- bare Ag(111), ordered monolayer of the phosphonic acid C4H11O3P (R-PO(OH)2 → RPO3* + H2, R = butyl), 4.63 molecules per nm², 1 per cell: optB88-vdW on rev-vdW-DF2 geometries (remark: not checked against measurements; noisy by about 0.05 eV) bare-surface work function Φ_0 4.78 eV
- bare Au(111), ordered monolayer of the carboxylic acid C12H24O3 (R-COOH → RCOO* + ½ H2, R = 11-hydroxyundecyl), 3.92 molecules per nm², 2 per cell: optB88-vdW on rev-vdW-DF2 geometries (remark: not checked against measurements; noisy by about 0.05 eV; without the herringbone reconstruction) bare-surface work function Φ_0 5.50 eV